Relaxed structures from a DFT study of Ru substituting for Ti at the coincidence interface of C54 TiSi2(001) with bcc Ta(110)

They can include metastable forms and reference structures, such as a clean host or a free molecule. Learned potentials proposed many of the starting structures, and made any amorphous part.

A periodic cell (RuSi72Ta60Ti35), relaxed in r2SCAN with the first 33 atoms held:
168
Lattice="7.1153 4.1324 0 -7.2 12.3972 0 -0.6965 -0.1469 22.2986" pbc="T T T"
Ta 2.035 4.507 18.835
Ta 0.564 1.54 19.219
Ta -2.115 6.433 19.221
Ta 0.659 7.025 19.24
Ta 3.507 7.469 19.218
Ta -0.79 9.544 19.167
Ta -2.353 11.867 19.162
Ta -3.794 14.383 19.241
Ta -1.022 14.981 19.207
Ta -0.773 4.052 19.287
Ta 4.842 4.965 19.277
Ta -3.633 8.828 19.296
Ta 0.491 12.584 19.294
Ta 2.095 10.055 19.424
Ta -5.242 11.346 19.424
Si 4.44 3.232 21.324
Si -0.367 5.791 21.334
Si -2.848 10.268 21.32
Si -0.292 11.151 21.319
Si 2.057 1.671 21.457
Si -0.278 2.968 21.527
Ti 2.036 4.512 21.451
Si 4.355 6.055 21.519
Si -3.042 7.256 21.472
Si 2.013 7.353 21.452
Si -0.079 14.169 21.454
Ti -0.282 0.277 21.595
Ti -2.762 4.611 21.595
Ti -0.439 8.493 21.567
Ti -2.695 12.928 21.564
Ti -5.122 8.642 21.68
Si 1.973 9.988 21.915
Si -5.097 11.433 21.916
Si 3.971 4 1.307
Si 1.478 5.321 1.301
Ti -0.868 6.704 1.328
Ti -0.879 15.017 1.315
Ti 1.57 2.576 1.404
Si -0.78 3.961 1.385
Si 6.232 5.363 1.371
Ti 3.883 6.744 1.392
Si 1.53 8.107 1.372
Si -0.94 9.445 1.357
Si -0.812 12.274 1.36
Si -3.275 13.608 1.384
Si -3.215 8.118 1.481
Si 3.898 9.453 1.515
Ti -3.168 10.843 1.528
Ti 1.418 10.873 1.517
Si -5.639 12.272 1.519
Si 1.459 13.596 1.464
Ti 3.904 2.618 3.522
Si 1.563 4.013 3.515
Si 6.313 3.993 3.502
Si -0.904 5.328 3.536
Si 3.834 5.325 3.501
Ti 1.508 6.715 3.504
Si -0.842 8.119 3.507
Ti -0.886 10.858 3.526
Si -0.921 13.614 3.485
Si 1.503 1.234 3.595
Ti -0.854 2.595 3.55
Ti -3.24 6.712 3.596
Si 3.925 8.102 3.58
Si 1.466 9.419 3.559
Si -3.281 9.452 3.614
Ti -5.624 10.859 3.593
Si -3.232 12.281 3.583
Si 1.54 12.26 3.591
Ti 5.074 4.687 5.634
Si 0.25 7.38 5.642
Si -6.882 11.588 5.649
Ti 0.289 12.923 5.649
Si -2.07 14.271 5.619
Si 0.367 1.944 5.723
Si -2.084 3.282 5.71
Si 2.667 3.274 5.679
Ti 0.332 4.666 5.68
Si -1.984 6.055 5.75
Si 2.707 6.091 5.662
Si -4.481 7.386 5.684
Ti -2.061 8.761 5.712
Ti 2.694 8.806 5.696
Si -4.406 10.193 5.713
Si 0.367 10.23 5.658
Si -2.097 11.511 5.708
Ti -4.463 12.924 5.71
Si 5.134 3.233 7.652
Si 0.225 6.064 7.727
Ru 0.256 8.849 7.664
Si 0.286 14.352 7.679
Si 2.742 1.924 7.847
Ti 2.535 4.713 7.809
Si 5.041 6.045 7.804
Ti -4.263 8.767 7.792
Si 2.682 10.197 7.829
Si 0.323 11.578 7.784
Ti 0.345 0.52 7.87
Si 0.194 3.271 7.908
Si -2.007 7.347 7.941
Si 2.55 7.438 7.857
Si -1.914 10.162 7.881
Si -4.452 11.538 7.874
Ti -2.066 12.941 7.856
Ti -2.16 4.646 7.977
Si 3.963 3.852 9.57
Si -5.644 9.577 9.597
Ti 0.838 7.116 9.898
Ti 1.538 11.054 9.925
Ti -0.902 14.975 9.853
Ti 1.413 2.315 9.959
Ti 3.797 6.572 9.96
Si 2.951 8.953 9.963
Ti -3.082 11.038 9.951
Si 6.046 5.204 10.082
Si -0.571 9.415 10.107
Si -5.619 12.027 10.129
Si -0.65 12.361 10.058
Si -3.269 13.751 10.125
Si -0.899 3.82 10.196
Si -1.735 6.177 10.218
Si -3.518 8.54 10.356
Si 1.894 4.775 10.466
Ta 4.191 3.558 12.073
Ta 1.396 8.593 12.143
Ta -5.856 9.794 12.093
Ta -2.811 4.819 12.246
Ta -0.049 5.5 12.242
Ta -1.424 7.888 12.163
Ta -0.178 10.958 12.237
Ta -1.435 2.398 12.306
Ta -7.242 12.332 12.276
Ta -4.43 12.865 12.268
Ta -1.635 13.404 12.27
Ta -4.329 7.239 12.377
Ta 1.38 3.073 12.49
Ta 2.767 6.119 12.474
Ta -3.015 10.252 12.458
Ta 0.623 1.398 14.637
Ta -0.763 3.97 14.618
Ta 2.089 4.507 14.63
Ta 4.913 5.031 14.573
Ta -2.187 6.432 14.584
Ta 0.643 7.031 14.574
Ta 3.54 7.594 14.643
Ta -3.711 8.871 14.646
Ta -0.824 9.454 14.59
Ta 2.011 10.001 14.633
Ta -5.159 11.321 14.593
Ta -2.294 11.925 14.624
Ta 0.565 12.464 14.579
Ta -3.707 14.388 14.562
Ta -0.887 14.937 14.579
Ta -1.495 2.426 16.928
Ta 1.311 2.918 16.861
Ta 4.196 3.505 16.87
Ta -2.907 4.941 16.912
Ta -0.089 5.502 16.888
Ta 2.816 6.083 16.86
Ta -1.504 7.946 16.887
Ta 1.344 8.564 16.918
Ta -5.855 9.858 16.949
Ta -3.023 10.398 16.909
Ta -0.123 10.998 16.906
Ta -7.298 12.317 16.892
Ta -4.464 12.834 16.921
Ta -1.612 13.444 16.873
Ta -4.399 7.39 16.962

A periodic cell (RuSi72Ta60Ti35), relaxed in r2SCAN with the first 33 atoms held:
168
Lattice="7.1153 4.1324 0 -7.2 12.3972 0 -0.6965 -0.1469 22.2986" pbc="T T T"
Ta 2.035 4.507 18.835
Ta 0.564 1.54 19.219
Ta -2.115 6.433 19.221
Ta 0.659 7.025 19.24
Ta 3.507 7.469 19.218
Ta -0.79 9.544 19.167
Ta -2.353 11.867 19.162
Ta -3.794 14.383 19.241
Ta -1.022 14.981 19.207
Ta -0.773 4.052 19.287
Ta 4.842 4.965 19.277
Ta -3.633 8.828 19.296
Ta 0.491 12.584 19.294
Ta 2.095 10.055 19.424
Ta -5.242 11.346 19.424
Si 4.44 3.232 21.324
Si -0.367 5.791 21.334
Si -2.848 10.268 21.32
Si -0.292 11.151 21.319
Si 2.057 1.671 21.457
Si -0.278 2.968 21.527
Ti 2.036 4.512 21.451
Si 4.355 6.055 21.519
Si -3.042 7.256 21.472
Si 2.013 7.353 21.452
Si -0.079 14.169 21.454
Ti -0.282 0.277 21.595
Ti -2.762 4.611 21.595
Ti -0.439 8.493 21.567
Ti -2.695 12.928 21.564
Ti -5.122 8.642 21.68
Si 1.973 9.988 21.915
Si -5.097 11.433 21.916
Si 3.974 3.999 1.3
Si 1.483 5.325 1.29
Ti -0.86 6.709 1.327
Ti -0.88 15.016 1.312
Ti 1.571 2.572 1.398
Si -0.779 3.967 1.384
Si 6.236 5.365 1.37
Ti 3.887 6.752 1.393
Si 1.534 8.118 1.369
Si -0.932 9.455 1.365
Si -0.808 12.274 1.357
Si -3.277 13.606 1.379
Si -3.204 8.123 1.487
Si 3.9 9.466 1.525
Ti -3.168 10.841 1.538
Ti 1.425 10.883 1.519
Si -5.635 12.264 1.527
Si 1.456 13.603 1.467
Ti 3.911 2.618 3.513
Si 1.567 4.009 3.494
Si 6.312 3.993 3.492
Si -0.905 5.333 3.526
Si 3.847 5.326 3.49
Ti 1.517 6.711 3.484
Si -0.823 8.124 3.498
Ti -0.865 10.873 3.534
Si -0.922 13.621 3.481
Si 1.504 1.231 3.593
Ti -0.851 2.599 3.551
Ti -3.218 6.735 3.624
Si 3.93 8.116 3.594
Si 1.492 9.432 3.562
Si -3.261 9.452 3.648
Ti -5.61 10.848 3.614
Si -3.224 12.286 3.586
Si 1.554 12.275 3.595
Ti 0.329 4.635 5.641
Ti 5.067 4.685 5.626
Si 2.727 6.072 5.636
Si 0.319 7.428 5.602
Si 0.391 10.222 5.644
Si -6.868 11.614 5.631
Si -2.084 14.276 5.619
Si 0.362 1.943 5.72
Si -2.095 3.284 5.729
Si 2.655 3.266 5.657
Si -4.475 7.412 5.718
Ti -1.992 8.786 5.73
Ti 2.701 8.818 5.725
Si -2.118 11.507 5.7
Ti -4.474 12.896 5.712
Ti 0.277 12.934 5.65
Si -1.983 6.049 5.783
Si -4.357 10.201 5.788
Si 0.284 6.076 7.619
Si 0.073 14.419 7.63
Si 5.038 3.256 7.66
Si 2.739 1.938 7.821
Ti 2.539 4.693 7.799
Si 5.038 6.04 7.811
Si 2.56 7.35 7.844
Ru -4.184 8.717 7.822
Ti 0.343 8.872 7.765
Si 2.766 10.246 7.827
Si 0.255 11.543 7.796
Ti 0.328 0.526 7.861
Si 0.189 3.269 7.905
Si -1.959 10.189 7.89
Si -4.443 11.627 7.89
Ti -2.091 12.946 7.859
Ti -2.145 4.667 8.021
Si -1.985 7.364 7.985
Si -5.683 9.592 9.452
Si 3.955 3.893 9.608
Ti 0.609 7.044 9.838
Ti -0.897 15 9.836
Ti 1.428 2.295 9.941
Si 2.749 8.825 9.861
Ti 1.541 11.059 9.927
Ti 3.807 6.547 9.982
Ti -3.079 11.12 9.968
Si 6.051 5.213 10.086
Si -5.632 12.014 10.123
Si -0.621 12.403 10.076
Si -3.248 13.801 10.135
Si -0.894 3.87 10.223
Si -0.65 9.453 10.195
Si -1.937 6.221 10.302
Si 1.836 4.773 10.448
Si -3.565 8.614 10.383
Ta -5.821 9.788 12.008
Ta 4.181 3.553 12.096
Ta -2.909 4.787 12.215
Ta -1.458 7.889 12.23
Ta 1.33 8.571 12.152
Ta -4.419 12.858 12.245
Ta -1.462 2.392 12.301
Ta -0.109 5.491 12.257
Ta -0.167 10.989 12.25
Ta -7.242 12.327 12.272
Ta -1.621 13.436 12.276
Ta -4.331 7.236 12.359
Ta -2.986 10.268 12.433
Ta 1.351 3.069 12.472
Ta 2.723 6.091 12.466
Ta 0.619 1.396 14.63
Ta -0.789 3.955 14.614
Ta 2.071 4.497 14.621
Ta 4.904 5.03 14.573
Ta -2.221 6.414 14.593
Ta 0.615 7.025 14.577
Ta 3.512 7.587 14.628
Ta -3.712 8.874 14.641
Ta -0.836 9.458 14.608
Ta 1.989 10 14.626
Ta -5.158 11.318 14.57
Ta -2.296 11.935 14.626
Ta 0.576 12.481 14.57
Ta -3.712 14.386 14.558
Ta -0.888 14.943 14.576
Ta -1.503 2.424 16.924
Ta 1.309 2.914 16.858
Ta 4.19 3.506 16.869
Ta -2.92 4.933 16.911
Ta -0.102 5.495 16.886
Ta 2.801 6.079 16.853
Ta -1.514 7.944 16.893
Ta 1.335 8.561 16.92
Ta -5.852 9.862 16.943
Ta -3.024 10.4 16.906
Ta -0.127 11.002 16.905
Ta -7.299 12.319 16.889
Ta -4.465 12.834 16.914
Ta -1.611 13.448 16.872
Ta -4.406 7.39 16.959

A slab (RuSi72Ta60Ti35), relaxed in r2SCAN with the first 33 atoms held:
168
Lattice="7.1153 4.1324 0 -7.2 12.3972 0 0 0 33.49" pbc="T T F"
Ta 2.035 4.507 12.971
Ta -0.79 9.544 13.303
Ta -2.353 11.867 13.297
Ta -1.022 14.981 13.343
Ta 0.564 1.54 13.354
Ta 3.406 1.986 13.377
Ta -0.773 4.052 13.422
Ta 4.842 4.965 13.412
Ta -2.115 6.433 13.356
Ta 0.659 7.025 13.376
Ta 3.507 7.469 13.354
Ta -3.633 8.828 13.431
Ta 0.491 12.584 13.43
Ta 2.095 10.055 13.56
Ta -5.242 11.346 13.56
Si 4.44 3.232 15.46
Si -0.367 5.791 15.47
Si -2.848 10.268 15.456
Si -0.292 11.151 15.455
Si 2.057 1.671 15.593
Ti 2.036 4.512 15.587
Si -3.042 7.256 15.608
Si 2.013 7.353 15.588
Si -0.079 14.169 15.589
Si -0.278 2.968 15.663
Ti 6.833 4.409 15.73
Si 4.355 6.055 15.655
Ti -0.439 8.493 15.702
Ti 4.353 8.743 15.731
Ti -2.695 12.928 15.699
Ti 1.993 12.774 15.815
Si 1.973 9.988 16.05
Si -5.097 11.433 16.051
Ta 1.314 2.972 6.508
Ta 4.163 3.527 6.512
Ta -0.099 5.486 6.513
Ta 2.75 6.041 6.508
Ta 5.59 6.573 6.518
Ta -1.557 7.955 6.533
Ta 1.311 8.522 6.532
Ta 4.16 9.088 6.517
Ta -2.995 10.424 6.543
Ta -0.142 10.983 6.543
Ta 2.704 11.539 6.54
Ta -4.448 12.887 6.53
Ta -1.579 13.453 6.53
Ta 1.275 14.001 6.538
Ta -0.18 16.454 6.515
Ta 0.605 1.456 8.72
Ta -0.818 3.963 8.709
Ta 2.033 4.506 8.686
Ta 4.882 5.051 8.708
Ta -2.239 6.445 8.747
Ta 0.606 7.007 8.72
Ta 3.459 7.557 8.721
Ta -0.834 9.474 8.749
Ta -2.303 11.934 8.747
Ta -3.742 14.402 8.718
Ta -0.898 14.964 8.743
Ta -3.698 8.911 8.771
Ta 2.022 10.036 8.767
Ta -5.159 11.373 8.764
Ta 0.561 12.497 8.77
Ta 1.278 2.922 10.995
Ta 4.162 3.523 11.012
Ta 6.998 4.079 11.043
Ta -0.097 5.489 11.017
Ta 2.788 6.09 10.993
Ta 5.591 6.574 11.049
Ta -1.533 7.944 11.043
Ta 4.183 9.069 11.049
Ta -1.605 13.463 11.037
Ta 1.333 8.558 11.071
Ta -3.012 10.414 11.061
Ta -0.126 10.993 11.063
Ta 2.705 11.528 11.111
Ta -4.469 12.851 11.069
Ta 1.272 14.013 11.108
Si 3.283 3.851 17.738
Si 0.792 5.183 17.741
Ti 0.88 2.432 17.825
Si -1.468 3.82 17.813
Si 5.544 5.213 17.805
Ti -1.557 6.554 17.764
Ti 3.196 6.599 17.829
Si 0.839 7.96 17.817
Si -1.629 9.285 17.813
Si -1.503 12.124 17.8
Si -3.967 13.459 17.814
Ti -1.572 14.864 17.752
Si -3.898 7.971 17.91
Si -6.337 12.117 17.943
Si 0.765 13.444 17.898
Si 3.202 9.305 17.953
Ti -3.858 10.688 17.955
Ti 0.726 10.724 17.956
Ti 3.234 2.467 19.95
Si 5.645 3.844 19.936
Si 0.883 3.862 19.939
Si 3.174 5.17 19.942
Si -1.611 13.467 19.936
Si 0.841 1.085 19.991
Si -1.591 5.176 19.96
Ti 0.834 6.56 19.961
Ti 5.583 6.583 19.97
Si -1.505 7.954 19.955
Si 3.241 7.957 20.02
Si -3.96 9.3 20.049
Si 0.788 9.276 20.012
Ti -1.558 10.708 19.979
Ti 3.193 10.707 20.03
Si -3.903 12.134 20.002
Si 0.843 12.11 20.035
Ti 0.817 14.839 20.016
Si -0.3 1.777 22.073
Si 2.003 3.154 22.092
Ti -0.332 4.54 22.099
Ti 4.417 4.511 22.078
Si 2.08 5.919 22.111
Si -0.39 7.246 22.135
Si 4.368 7.246 22.144
Ti -2.725 8.622 22.143
Ti 2.01 8.634 22.147
Si -5.078 10.033 22.144
Si -0.345 10.017 22.123
Si -2.792 11.383 22.119
Si 1.963 11.397 22.126
Ti -5.157 12.764 22.098
Ti -0.398 12.782 22.107
Si -2.74 14.169 22.092
Si -0.451 15.499 22.074
Si -2.668 5.908 22.151
Si 2.179 1.77 24.185
Si -0.414 3.128 24.179
Si 4.377 3.116 24.231
Ti 6.797 4.481 24.162
Si 4.497 5.862 24.247
Si -0.391 11.405 24.236
Si -0.338 14.185 24.244
Ti 2.05 4.547 24.29
Si -0.263 5.907 24.257
Si -2.905 7.25 24.279
Si 2.018 7.227 24.312
Ti 4.379 8.616 24.347
Ti -0.279 8.672 24.293
Si -2.719 10.014 24.297
Si 2.078 10.073 24.25
Si -5.184 11.396 24.279
Ti -2.757 12.785 24.26
Ti 1.991 12.787 24.279
Ru 0.831 2.358 26.025
Si -1.805 6.159 26.108
Si 2.463 8.758 26.299
Si -1.431 12.071 26.337
Si -1.416 3.473 26.399
Ti 3.325 6.276 26.425
Ti 0.504 7.066 26.431
Si -1.598 9.513 26.43
Ti 0.812 10.72 26.372
Ti -3.928 10.767 26.407
Si -6.319 12.209 26.415
Si -4.107 13.436 26.423
Si 0.724 13.495 26.448
Ti -1.599 14.875 26.353
Si 3.133 3.512 26.467
Si 5.808 5.122 26.451
Si -4.29 8.206 26.706
Si 1.133 4.66 26.902

A slab (RuSi72Ta60Ti35), relaxed in r2SCAN with the first 33 atoms held:
168
Lattice="7.1153 4.1324 0 -7.2 12.3972 0 0 0 33.49" pbc="T T F"
Ta 2.035 4.507 12.971
Ta -0.79 9.544 13.303
Ta -2.353 11.867 13.297
Ta -1.022 14.981 13.343
Ta 0.564 1.54 13.354
Ta 3.406 1.986 13.377
Ta -0.773 4.052 13.422
Ta 4.842 4.965 13.412
Ta -2.115 6.433 13.356
Ta 0.659 7.025 13.376
Ta 3.507 7.469 13.354
Ta -3.633 8.828 13.431
Ta 0.491 12.584 13.43
Ta 2.095 10.055 13.56
Ta -5.242 11.346 13.56
Si 4.44 3.232 15.46
Si -0.367 5.791 15.47
Si -2.848 10.268 15.456
Si -0.292 11.151 15.455
Si 2.057 1.671 15.593
Ti 2.036 4.512 15.587
Si -3.042 7.256 15.608
Si 2.013 7.353 15.588
Si -0.079 14.169 15.589
Si -0.278 2.968 15.663
Ti 6.833 4.409 15.73
Si 4.355 6.055 15.655
Ti -0.439 8.493 15.702
Ti 4.353 8.743 15.731
Ti -2.695 12.928 15.699
Ti 1.993 12.774 15.815
Si 1.973 9.988 16.05
Si -5.097 11.433 16.051
Ta 1.314 2.972 6.507
Ta 4.163 3.527 6.512
Ta -0.099 5.486 6.513
Ta 2.75 6.041 6.508
Ta 5.589 6.573 6.518
Ta -1.557 7.955 6.533
Ta 1.311 8.522 6.532
Ta 4.16 9.089 6.517
Ta -2.995 10.424 6.543
Ta -0.142 10.983 6.543
Ta 2.704 11.539 6.54
Ta -4.448 12.887 6.53
Ta -1.579 13.453 6.53
Ta 1.274 14.001 6.538
Ta -0.18 16.454 6.515
Ta 0.605 1.456 8.72
Ta -0.818 3.963 8.71
Ta 2.032 4.507 8.686
Ta 4.882 5.051 8.708
Ta -2.239 6.445 8.747
Ta 0.606 7.007 8.721
Ta 3.459 7.557 8.721
Ta -0.834 9.474 8.75
Ta -2.303 11.934 8.747
Ta -3.742 14.402 8.718
Ta -0.898 14.964 8.743
Ta -3.698 8.911 8.771
Ta 2.022 10.036 8.767
Ta -5.159 11.373 8.764
Ta 0.56 12.497 8.77
Ta 1.278 2.922 10.995
Ta 4.162 3.523 11.012
Ta 6.998 4.079 11.043
Ta -0.098 5.489 11.017
Ta 2.787 6.09 10.993
Ta 5.591 6.575 11.049
Ta -1.533 7.944 11.043
Ta 4.183 9.068 11.049
Ta -1.605 13.463 11.037
Ta 1.333 8.558 11.071
Ta -3.013 10.414 11.061
Ta -0.126 10.993 11.063
Ta 2.705 11.528 11.111
Ta -4.469 12.851 11.069
Ta 1.272 14.013 11.108
Si 3.286 3.856 17.74
Si 0.789 5.181 17.747
Ti -1.567 14.871 17.747
Ti 0.883 2.437 17.836
Si -1.464 3.815 17.819
Si 5.544 5.217 17.809
Ti -1.56 6.548 17.762
Ti 3.196 6.596 17.832
Si 0.838 7.953 17.818
Si -1.63 9.276 17.805
Si -1.504 12.124 17.789
Si -3.963 13.464 17.809
Si -3.9 7.966 17.905
Ti -3.854 10.688 17.945
Si -6.332 12.125 17.947
Si 0.771 13.45 17.898
Si 3.2 9.3 17.954
Ti 0.723 10.72 17.953
Ti 3.227 2.471 19.943
Si 5.646 3.849 19.935
Si -1.497 7.945 19.949
Si -1.606 13.469 19.917
Si 0.832 1.085 20.009
Si 0.894 3.871 19.965
Si -1.58 5.168 19.966
Si 3.165 5.169 19.953
Ti 0.839 6.558 19.972
Ti 5.587 6.582 19.988
Si 3.243 7.952 20.023
Si -3.962 9.303 20.028
Si 0.785 9.272 20.009
Ti -1.554 10.701 19.955
Ti 3.194 10.702 20.028
Si -3.911 12.137 19.984
Si 0.84 12.111 20.025
Ti 0.805 14.847 20.019
Si -2.727 14.176 22.038
Si -0.298 1.789 22.123
Si 2.021 3.142 22.127
Ti -0.34 4.527 22.14
Ti 4.435 4.533 22.079
Si -2.677 5.877 22.143
Si 2.06 5.905 22.142
Si -0.393 7.223 22.148
Ti -2.738 8.614 22.104
Ti 2.002 8.628 22.142
Si -5.095 10.024 22.125
Si -0.35 10.01 22.126
Si -2.789 11.353 22.06
Si 1.939 11.375 22.112
Ti -5.131 12.784 22.103
Ti -0.409 12.768 22.09
Si -0.437 15.549 22.111
Si 4.387 7.285 22.163
Ti -2.753 12.753 24.136
Si -0.101 3.102 24.227
Si 4.336 3.103 24.167
Si 4.373 5.894 24.177
Si -2.992 7.249 24.182
Si -2.737 10.011 24.247
Si -5.147 11.38 24.239
Si -0.442 11.403 24.247
Ti 1.957 12.768 24.245
Si -0.238 14.176 24.182
Si 2.184 1.725 24.267
Ti 6.835 4.533 24.266
Si -0.288 5.867 24.307
Si 2.003 7.259 24.297
Ti -0.322 8.64 24.309
Si 2.013 10.067 24.26
Ti 2.085 4.532 24.367
Ti 4.367 8.642 24.392
Ru -1.57 14.772 26.018
Si -1.444 2.748 26.099
Si -1.865 6.678 26.107
Si 2.418 8.808 26.302
Si 3.516 3.677 26.45
Ti 3.264 6.376 26.396
Ti 0.615 6.883 26.423
Si -1.66 9.386 26.378
Ti -3.926 10.737 26.381
Ti 0.716 10.761 26.396
Si -6.374 11.777 26.377
Si -1.536 12.241 26.37
Si -3.725 13.49 26.407
Ti 1.002 2.113 26.459
Si -4.135 8.068 26.537
Si 0.743 13.419 26.468
Si 5.854 4.645 26.932
Si 1.441 4.549 27.071

A slab (RuSi72Ta60Ti35), relaxed in r2SCAN with the first 33 atoms held:
168
Lattice="7.1153 4.1324 0 -7.2 12.3972 0 0 0 33.49" pbc="T T F"
Ta 2.035 4.507 12.971
Ta -0.79 9.544 13.303
Ta -2.353 11.867 13.297
Ta -1.022 14.981 13.343
Ta 0.564 1.54 13.354
Ta 3.406 1.986 13.377
Ta -0.773 4.052 13.422
Ta 4.842 4.965 13.412
Ta -2.115 6.433 13.356
Ta 0.659 7.025 13.376
Ta 3.507 7.469 13.354
Ta -3.633 8.828 13.431
Ta 0.491 12.584 13.43
Ta 2.095 10.055 13.56
Ta -5.242 11.346 13.56
Si 4.44 3.232 15.46
Si -0.367 5.791 15.47
Si -2.848 10.268 15.456
Si -0.292 11.151 15.455
Si 2.057 1.671 15.593
Ti 2.036 4.512 15.587
Si -3.042 7.256 15.608
Si 2.013 7.353 15.588
Si -0.079 14.169 15.589
Si -0.278 2.968 15.663
Ti 6.833 4.409 15.73
Si 4.355 6.055 15.655
Ti -0.439 8.493 15.702
Ti 4.353 8.743 15.731
Ti -2.695 12.928 15.699
Ti 1.993 12.774 15.815
Si 1.973 9.988 16.05
Si -5.097 11.433 16.051
Ta 1.314 2.972 6.508
Ta 4.163 3.528 6.512
Ta -0.099 5.486 6.513
Ta 2.75 6.041 6.508
Ta 5.589 6.573 6.518
Ta -1.557 7.955 6.533
Ta 1.311 8.522 6.531
Ta 4.16 9.089 6.517
Ta -2.995 10.424 6.543
Ta -0.142 10.984 6.543
Ta 2.704 11.54 6.54
Ta -4.448 12.887 6.53
Ta -1.58 13.453 6.53
Ta 1.274 14.001 6.539
Ta -0.18 16.454 6.515
Ta 0.605 1.457 8.72
Ta -0.818 3.963 8.71
Ta 2.032 4.507 8.686
Ta 4.882 5.051 8.708
Ta -2.239 6.445 8.747
Ta 0.606 7.007 8.72
Ta 3.459 7.557 8.721
Ta -0.834 9.474 8.749
Ta -2.303 11.934 8.748
Ta -3.742 14.402 8.718
Ta -0.898 14.964 8.743
Ta -3.698 8.911 8.771
Ta 2.022 10.036 8.767
Ta -5.159 11.373 8.765
Ta 0.56 12.497 8.77
Ta 1.278 2.922 10.995
Ta 4.162 3.523 11.012
Ta 6.998 4.079 11.043
Ta -0.098 5.489 11.017
Ta 2.787 6.09 10.993
Ta 5.591 6.575 11.049
Ta -1.533 7.944 11.043
Ta 4.183 9.068 11.049
Ta -1.605 13.463 11.037
Ta 1.332 8.558 11.07
Ta -3.013 10.414 11.061
Ta -0.126 10.993 11.063
Ta 2.705 11.528 11.111
Ta -4.469 12.851 11.069
Ta 1.272 14.013 11.108
Si 3.289 3.86 17.745
Ti 0.885 2.44 17.834
Si -1.461 3.815 17.82
Si 0.789 5.181 17.75
Si 5.542 5.217 17.816
Ti -1.559 6.547 17.758
Ti 3.198 6.596 17.837
Si 0.842 7.949 17.819
Si -1.625 9.277 17.805
Si -1.504 12.127 17.793
Si -3.962 13.472 17.81
Ti -1.565 14.873 17.755
Si -3.902 7.962 17.9
Ti -3.852 10.691 17.941
Si -6.332 12.131 17.945
Si 0.772 13.447 17.895
Si 3.199 9.295 17.955
Ti 0.724 10.718 17.953
Si -1.485 7.941 19.938
Si -1.611 13.471 19.928
Si 0.824 1.092 20.008
Ti 3.223 2.474 19.953
Si 0.896 3.87 19.967
Si 5.64 3.855 19.951
Si -1.575 5.168 19.963
Si 3.173 5.172 19.968
Ti 0.845 6.558 19.979
Ti 5.587 6.585 19.996
Si 3.252 7.95 20.039
Si -3.962 9.307 20.009
Si 0.795 9.271 20.012
Ti -1.554 10.701 19.957
Ti 3.2 10.703 20.026
Si -3.924 12.14 19.973
Si 0.835 12.113 20.02
Ti 0.801 14.848 20.01
Si -0.292 1.794 22.124
Si 2.013 3.15 22.139
Ti -0.336 4.527 22.136
Ti 4.43 4.53 22.114
Si -2.661 5.874 22.143
Si -0.393 7.226 22.146
Ti -2.736 8.604 22.068
Si -5.088 10.021 22.097
Si -0.347 10.015 22.131
Si -2.791 11.386 22.053
Si 1.938 11.373 22.09
Ti -5.129 12.8 22.095
Ti -0.399 12.784 22.097
Si -2.73 14.198 22.056
Si -0.436 15.525 22.108
Si 2.068 5.905 22.159
Si 4.375 7.264 22.181
Ti 2.006 8.631 22.156
Si -2.645 10.001 24.148
Si 4.397 3.08 24.237
Ti 6.844 4.497 24.241
Si -2.988 7.27 24.163
Si -5.225 11.376 24.19
Ti -2.733 12.784 24.152
Ti 1.935 12.761 24.194
Si -0.328 14.175 24.238
Si 2.157 1.744 24.278
Si -0.244 3.122 24.264
Si -0.291 5.883 24.291
Si 4.477 5.872 24.279
Si 1.994 7.266 24.311
Ti -0.331 8.647 24.318
Si 1.992 10.106 24.264
Si -0.45 11.412 24.252
Ti 2.051 4.534 24.39
Ti 4.347 8.654 24.421
Ru -3.894 10.667 26.011
Si -1.893 6.688 26.096
Si 2.31 8.864 26.315
Ti 0.91 2.245 26.414
Si -1.401 3.331 26.35
Si 5.638 4.993 26.446
Ti 3.292 6.47 26.406
Ti 0.567 6.915 26.431
Si -1.649 9.545 26.369
Ti 0.733 10.915 26.412
Si -6.213 11.998 26.427
Si -1.748 12.036 26.422
Si -3.934 13.209 26.423
Si 0.957 13.645 26.427
Ti -1.551 14.698 26.376
Si 3.469 3.731 26.479
Si -4.072 8.161 26.522
Si 1.457 4.658 27.098
